Computed values

r²SCAN gives SrPdCu2Si (Imm2, #44) a (ρλ)_max (worst transport axis) of 19.4 ×10⁻¹⁶ Ω m².